Within r2SCAN, Al on Zn's site next to N on Se's site in zinc-blende ZnSe in F-43m (charge 0, C3v symmetry, atom: the defect's N, with 1 Al and 3 Zn as neighbours) is found to have a single-atom spring constant k_max along the stiffest direction with all other atoms clamped of 19.1 eV/Å², an on-site force constant along the intermediate principal axis (all other atoms fixed) of 11.2 eV/Å² and a lowest eigenvalue of the single-atom Hessian (all other atoms frozen) of 11.1 eV/Å².
The recoil ejection of SiCl from the surface of bare p(2×2) buckled-dimer (100) surface of silicon modified by adding 1.7 HCl per square nanometer (entire SiCl fragment knocked perpendicularly away from the surface, initially held by 3 Si–Si bonds with its Si atom 1.94 Å lower than the highest atom, lateral cell area 1.18 nm², 0 K) was studied in r2SCAN, where its mean length of the Si-Si bonds anchoring it to the surface, before the kick equals 2.38 angstrom, its d(Si-Cl) within the group, prior to the kick equals 2.07 angstrom and its net charge of the group from Bader analysis before the impulse equals -0.08 e.
Within transition-state theory on ωB97M-V//r2SCAN+rVV10, the reaction O-Co(iPr-amd)* + HCOOH → O-Co(O2CH)* + HiPr-amd (co-reactant's ligand exchange; following O-H* + Co(iPr-amd)2 → O-Co(iPr-amd)* + HiPr-amd; the grafted Co is bonded to one O and one OH of the surface; iPr-amd = N,N'-diisopropylacetamidinato) on α-cristobalite SiO2(101) with 4.9 single silanols per nm² (1.63 nm² cell) (remark: r2SCAN+rVV10 missed its lab check on barriers; a lower path may exist; the products lie above the transition state; the reference surface isn't in its lowest form; the reference surface relaxed to a lower form) is found to have a log₁₀ of the first-order rate constant for reaction from the adsorbed state, in s⁻¹, at 100 °C of 11.6, a log₁₀ of the first-order rate constant for reaction from the adsorbed state, in s⁻¹, at 200 °C of 11.9 and a log₁₀ of the first-order rate constant for reaction from the adsorbed state, in s⁻¹, at 300 °C of 12.1.
Hf-doped MgZnO2 (Pmc2₁), 6.25% Hf_Zn, 1.3×10²¹ cm⁻³ (atomically ordered alloy, neutral dopants on a regular lattice, r2SCAN cell of the dopant-free crystal, SOC off) was studied in TASK on r2SCAN geometries (remark: not checked against measurements; one dopant per cell can't show mixed charge states), where its host-band free-carrier count per dopant equals 0.00.
Within PBEsol, cubic rocksalt (B1) AlN with magnesium and germanium substituting 4.17% and 4.17% of the cations, respectively (zero external stress, random alloy modelled by one Al44Mg2Ge2N48 SQS) (remark: not checked against measurements) is found to have an a lattice parameter of 4.062 angstrom.
Within r2SCAN, wurtzite-type ZnS with cadmium substituted on 33.3% of the cation sites (σ = 0, monodomain, single SQS configuration, Zn32Cd16S48) (remark: not checked against measurements) is found to have a stiffness coefficient C11 of 109 GPa, a stiffness coefficient C12 of 56 GPa, a stiffness coefficient C13 of 46 GPa, a stiffness coefficient C33 of 126 GPa and a stiffness coefficient C44 of 23 GPa.
Within PBEsol, AlAs in F-43m (uniaxial tension along [100] superimposed on a constant hydrostatic tensile stress of 2 GPa, other stress components relaxed, stress and strain relative to the hydrostatic state) is found to have a tensile Cauchy stress σ at a strain of 30% of 20.6 GPa, a tensile Cauchy stress σ at a strain of 32.5% of 20.8 GPa, a tensile Cauchy stress σ at a strain of 35% of 20.4 GPa and a tensile Cauchy stress σ at a strain of 37.5% of 18.9 GPa.
the aqueous cleavage of the Si-As bond of SiF3-AsH2 (a cluster model of arsenic-doped silicon) by water (microsolvated by 3 additional waters, in pure water, associative channel) was studied in ωB97M-V/SMD//B3LYP-D4 (remark: this method missed its lab check), where its electronic energy change on forming the reactant complex from the isolated reactants equals -18.5 kJ/mol, its electronic energy change from the separated reactants to the first transition state (forming the Si-O bond) equals -19.7 kJ/mol, its electronic energy of the first intermediate (adduct) relative to the separated reactants equals -28.9 kJ/mol, its TS2 electronic energy (H transfer, vs. free reactants) equals -23.2 kJ/mol, its electronic energy of the addition intermediate Int2 relative to the separated-reactant asymptote equals -36.7 kJ/mol and its electronic energy of the third transition state relative to the separated reactants, Si-As breaks and 2 H transfers equals 16.6 kJ/mol.